DFT results

At the r2SCAN level, Cd₂SeS (P3m1) (3 + 3 superlattice) shows a calculated E_gap of 1.14 eV.

According to r2SCAN, HfTiGe2 (P2/m) has a calculated E_gap of 0.00 eV.

According to PBEsol, AgCu₃ (Cmmm) has a V/N of 12.8 Å3/atom.

According to N12-SX, AlBP₂ (R3m) has a calculated E_gap of 1.40 eV.